{"compound": "coincidence interface of tetragonal WSi2(110) with N-terminated TiN(111)", "system": "matched at 4:9 surface cells, rotated by 0.2°, TiN strained by 1.2% and 0.4%", "method": "r2SCAN+rVV10", "remark": "not checked against measurements; an idealized interface; a lower structure may exist", "work of separation for cleavage within the WSi2, with its interfacial layer left attached [J/m²]": 5.06}
{"compound": "coincidence interface of tetragonal WSi2(110) with Ta-terminated WC-type TaN(0001)", "system": "matched at 4:9 surface cells, rotated by 0.2°, TaN strained by 3.1% and 2.3%", "method": "r2SCAN+rVV10", "remark": "not checked against measurements; an idealized interface", "work of separation for cleavage within the WSi2, with its interfacial layer left attached [J/m²]": 4.63}
{"compound": "the coincidence interface of tetragonal WSi2(110) with Si-terminated 3C-SiC(111)", "system": "matched at 4:9 surface cells, rotated by 0.2°, SiC strained by -1.7% and -2.5%", "method": "RPBE", "remark": "not checked against measurements; an idealized interface", "work of separation for cleavage within the WSi2, with its interfacial layer left attached [J/m²]": 3.49}